Simulation summary

Within HISS, Sn on Hf's site next to interstitial H in monoclinic HfO2 (space group P21/c) (net spin 1 μB at charge 0 and 0 μB at charge -1, in a metastable form at charge -1) (remark: one charge is never the lowest (negative U); such values missed their lab check) is found to have a vertical photoluminescence energy for electron capture at charge 0 of 0.56 eV and a vertical photoionisation energy for electron release from charge state -1 of 3.16 eV.

Within HISS, a complex of Ga on a lattice site and S on a lattice site in diamond cubic Si (space group Fd-3m) (net spin 0 μB at charge +1 and 1 μB at charge 0) (remark: such values missed their lab check) is found to have a vertical photoluminescence energy for electron capture at charge +1 of 0.12 eV, a vertical photoionisation energy for electron release from charge state 0 of 0.21 eV, a vertical PL energy, valence band hole captured by the defect at q = 0 of 1.21 eV and a vertical photoionisation energy for hole release from charge state +1 of 1.29 eV.

A complex of Si on the Al site and a N monovacancy in wurtzite AlN (net spin 1 μB at charge +3 and 0 μB at charge +2, in a metastable form at charge +3) was studied in HSE06 (remark: one charge is never the lowest (negative U); the pair isn't bound at some charges; such energies were too low in their lab check), where its vertical photoluminescence energy for electron capture at charge +3 equals 3.97 eV and its vertical photoionisation energy for hole release from charge state +3 equals 1.63 eV.

A complex of Ca on the Ga site and an O monovacancy in beta-Ga₂O₃ (on the O site with 3 Ga neighbours at a mean 1.91 Å and the Ga site with 6 O neighbours at a mean 2.00 Å, net spin 1 μB at charge +2 and 0 μB at charge +1, in a metastable form at charge +2) was studied in DD-r²SCAN (remark: such values missed their lab check), where its vertical photoluminescence energy for electron capture at charge +2 equals 3.07 eV.